Calculated properties

ScInN$_2$ (P-3m1); r2SCAN+rVV10; formation energy: -1.12 eV per atom
Rh$_3$F$_4$ (P-3); r²SCAN; formation energy: -1.29 eV per atom
copper disulfide (Pnma); r2SCAN+rVV10; formation energy: -0.18 eV per atom
Ni$_4$Pd$_5$Cu (P4/m); r²SCAN; formation energy: 0.01 eV per atom
TiCO3 (P-1); r2SCAN+U+rVV10; formation energy: -2.37 eV per atom
CdAl2GeAs4 (I-42m); r2SCAN+rVV10; formation energy: -0.36 eV per atom
TiAuP (Pnma); r2SCAN+rVV10; formation energy: -0.58 eV per atom
barium titanium borate (R-3c); r2SCAN+rVV10; formation energy: -3.10 eV per atom
LaYGa$_2$O$_6$ (Ibca); r²SCAN; formation energy: -2.97 eV per atom
FeTa$_3$O$_6$F$_6$ (R3m); r2SCAN+U+rVV10; formation energy: -3.04 eV per atom
RbBeSb (P6$_3$/mmc); r²SCAN; formation energy: -0.34 eV per atom
ZnReCl$_6$ (P-31c); r2SCAN+rVV10; formation energy: -1.12 eV per atom
LaCoInO$_5$ (P2$_1$/c); r2SCAN+U; formation energy: -2.12 eV per atom
BaNi$_2$TiO$_6$ (Ama2); r2SCAN+U; formation energy: -2.13 eV per atom
Mg$_3$Mn$_2$N$_4$ (Pnma); r²SCAN; formation energy: -0.76 eV per atom
Zr3RuB4 (Pmmm); r²SCAN; formation energy: -0.92 eV per atom